Calculated properties

ordered HgS0.75Te0.25 (P-4m2), on the lattice of Cd4S3Te
functional: DFT-HSE06
calculated bandgap: 0.0 eV

Pt4S3Se5 (P3m1), +3% biaxial strain in the (0001) plane, other dimensions held
functional: rMGGAC
calculated bandgap: 0.3 eV

ordered Cu2FeSi0.5Ge0.5S4 (Pm)
functional: DFT-r2SCAN
lowest ω_opt(Γ) (< 0 if imaginary): 64.74 1/cm

RuNi2Ag (R-3m)
functional: DFT (LDA)
remark: doubtful: it includes the strain energy of another functional's geometry
formation energy per atom: 0.2 eV atom⁻¹

Zn4Co2Mn (R-3m)
functional: MACE-MPA-0 (machine-learned potential)
incompressibility: 113 GPa

ordered CaSn0.5Ge0.5Se2 (P2/m), -2.25% biaxial strain in the (001) plane
functional: DFT-r2SCAN
volume: 25 A^3/atom

BaRuCdH6 (Cm)
functional: MVS
remark: doubtful
hole effective mass (harmonic mean over directions): 2.702 m0

BaZrF6 (Cmme)
functional: HSE06+BSE
binding energy Eb of the lowest-energy direct exciton: 2.441 eV
lowest bright exciton energy: 6.912 eV
BSE refractive index at 589 nm: 1.616